Computed values

According to DFT-HSE06, K1 Li1 S2 Sn1 (C2/m) (pressurized to 2 GPa) has a lowest zone-center optical phonon frequency (negative if imaginary) of 30.52 cm^-1.

At the r2SCAN+D3(BJ) level, Br1 I2 Li2 Na1 (I4/mmm) (pressurized to 3 GPa) shows a lowest zone-center optical phonon frequency (negative if imaginary) of 51.05 cm^-1, an orientationally averaged electronic relative permittivity εr,∞ of 3.691, a directionally averaged long-wavelength refractive index of 1.921 and a linear birefringence (e-ray index minus o-ray index) of -0.023.

At the PET-OMat-S (machine-learned potential) level, Al1 As2 Bi2 In3 (P3m1) shows a lowest zone-center optical phonon frequency (negative if imaginary) of 19.28 cm^-1.

At the MACE-MPA-0 (machine-learned potential) level, Ag3 Au1 (I4/mmm) (biaxially strained by -1% in the (001) plane) shows a lowest zone-center optical phonon frequency (negative if imaginary) of 82.27 cm^-1.

At the DFT-r2SCAN level, Ba3 Hf2 O9 Pb1 (P3̄m1) shows a lowest zone-center optical phonon frequency (negative if imaginary) of 86.28 cm^-1, an orientationally averaged electronic relative permittivity εr,∞ of 4.539, a directionally averaged long-wavelength refractive index of 2.130 and a linear birefringence (e-ray index minus o-ray index) of -0.002.

At the DFT-PBEsol level, Al4P3As (R3m) (at 2 GPa) shows a lowest zone-center optical phonon frequency (negative if imaginary) of 65.01 cm^-1, a directionally averaged lattice thermal conductivity κL at 300 K of 42.43 W/(m·K), an in-plane (⊥ c) lattice thermal conductivity at 300 K of 49.94 W/(m·K) and an average lattice thermal conductivity of the isotopically pure crystal at 300 K of 42.43 W/(m·K).

At the DFT-r2SCAN level, CaMgPd2O6 (Amm2) shows a lowest zone-center optical phonon frequency (negative if imaginary) of 121.7 cm^-1.

According to DFT-PBEsol, antiperovskite Co₄N (under uniaxial strain of -1% in the [111] direction) has a lowest zone-center optical phonon frequency (negative if imaginary) of 106.3 cm^-1.

At the DFT-PBEsol level, Hg4 Mg1 Se5 (I4̄m2) shows a lowest zone-center optical phonon frequency (negative if imaginary) of 19.26 cm^-1.

At the DFT-PBEsol level, Co1 Mo1 Nb2 (P4/mmm) shows a lowest zone-center optical phonon frequency (negative if imaginary) of 113.5 cm^-1.

At the DFT-PBEsol level, Cd5SSe2Te2 (R3m) shows a lowest zone-center optical phonon frequency (negative if imaginary) of 35.88 cm^-1.

At the r2SCAN+D3(BJ) level, As4 O1 S3 (P1) (biaxially strained by +1.5% in the (001) plane) shows a lowest zone-center optical phonon frequency (negative if imaginary) of 56.59 cm^-1.

At the PET-OMat-S (machine-learned potential) level, C4 Ta1 Ti2 W1 (P2/m) shows a lowest zone-center optical phonon frequency (negative if imaginary) of 90.35 cm^-1.

At the DFT-HSE06 level, Zr4Au (I4/mmm) shows a lowest zone-center optical phonon frequency (negative if imaginary) of 71.98 cm^-1.

At the r2SCAN+D3(BJ) level, CdI2-type HfS₂ (under uniaxial strain of -3% in the [112̄0] direction) shows a lowest zone-center optical phonon frequency (negative if imaginary) of 157.2 cm^-1, a directionally averaged lattice thermal conductivity κL at 300 K of 14.84 W/(m·K), an in-plane (⊥ c) lattice thermal conductivity at 300 K of 20.76 W/(m·K), a lattice thermal conductivity in the c direction at 300 K of 3.014 W/(m·K) and an average lattice thermal conductivity of the isotopically pure crystal at 300 K of 14.96 W/(m·K).

At the DFT-PBEsol level, Au1 In5 La1 (P4/mmm) shows a lowest zone-center optical phonon frequency (negative if imaginary) of 57.95 cm^-1, a ρph(300 K) in the ab plane of 17.95 μΩ·cm, a c-axis electron-phonon resistivity at 300 K of 29.09 μΩ·cm, a λe-ph of 0.486 and an electron MFP at 300 K of 7.765 nm.